Q: What does DFT-r2SCAN give for a Ga atom (neighbours O at 1.85, 1.88 and 1.89 Å; H at 2.06 Å; nearest metal Ga at 2.71 Å; 1.79 Å from the defect) with the most spin in its sphere at an O vacancy holding one H (charge 0; as H on metal; the missing O was bonded to 3 Ga; nearest metals Ga at 1.6 Å, Ga at 1.8 Å, Ga at 2.0 Å, Ga at 3.2 Å and Ga at 3.4 Å) in a-Ga₂O₃ (remark: a learned potential made the glass; this form is never the stable one in HSE06)?
A: The local s spin magnetization inside the PAW sphere is 0.063 electrons, the p-orbital spin population in the atom's PAW sphere is 0.061 electrons and the l = 2 spin population in the atom's PAW augmentation sphere is 0.010 electrons.

Q: What does DFT-r2SCAN give for β-Ga2O3 (C2/m) with Br on 5.56% of the O sites (3.2×10²¹ cm⁻³) (periodic array of neutral dopants, site beside 3 Ga (1 of them tetrahedral), at the undoped r2SCAN lattice, no spin-orbit coupling) (remark: not checked against measurements; forms that distort the whole host were lower)?
A: The EF − EC (undoped host with the same number of electrons in jellium) is 1.909 eV.

Task: estimate the optB88-vdW//r²SCAN+rVV10 result for the reaction O-H* + Ru(tmm)(CO)3 → O-Ru(CO)3(tmm·H)* (Ru(tmm)(CO)3 = tricarbonyl(trimethylenemethane)ruthenium) at a full inhibitor layer of butanethiol (bound by BuSH + OH* → C4H9S* + H2O; 3.8 per nm²), less one molecule per cell, on disordered RuO₂ on Ru(0001) with an OH density of 3.8 nm⁻² (ruthenium native-oxide model) (supercell area of 1.57 nm²) (remark: not checked against measurements; its electronic state is in doubt; one patch of a glass that a learned potential made; the reference layer relaxed to a lower form).
Answer: ΔEr for forming the adsorbed products from the non-interacting reactants 0.71 eV

Task: estimate the CCSD(T)//PBE0-D3(BJ) result for the gas-phase reaction InMe3(CO) → InMe3 + CO.
Answer: BDE_298 16.1 kJ mol⁻¹

Q: What does PBE0-D3(BJ)/SMD//B3LYP-D4 with 12 explicit outer waters give for aqueous complex formation ([Ni(H₂O)₆]^2+ + NO₂^- = [Ni(NO₂)(H₂O)₄]^+ + 2 H₂O) (ligand, in any protonation state: nitrite) (remark: the same calculation in ωB97M-V/SMD missed its lab check; the method's mean absolute error on like measurements is 2.2 log units)?
A: The log K for binding at 25 °C is 3.6.

Q: What does DFT-HSE06 give for N at the O position in rutile titanium dioxide (remark: an unsure finite-size correction; the host's gap is unsure; not checked against measurements)?
A: The (+4/+5) transition level above the valence band is 1.31 eV and the (+4/+5) transition level below the conduction band is 2.09 eV.

Task: estimate the HSE06//r²SCAN+rVV10 result for initially clean AlN(101̄0) after adsorption of 2.2 H atoms per nm² (cell area 0.93 nm²).
Answer: valence band maximum of the slab's upper half relative to vacuum -6.42 eV and lowest unoccupied state in the upper half of the slab, referenced to the vacuum level -2.33 eV

Q: What does r²SCAN+rVV10 give for t-HfO₂ (space group P42/nmc) with 6.25% La on cation sites, 1.56% compensating V_O and 1.56% uncompensated V_O, each per O site (fully relaxed, single Hf₃₀La₂O₆₂ SQS) (remark: this method missed its lab check; the tetragonal cell is distorted, and is tetragonal only on average)?
A: The one third of the trace of the static dielectric tensor at fixed strain is 33.8, the minimum principal static dielectric constant (clamped, constant strain) is 23.4, the intermediate principal component of the static permittivity tensor (clamped) is 31.3 and the largest principal static dielectric constant at fixed strain is 46.7.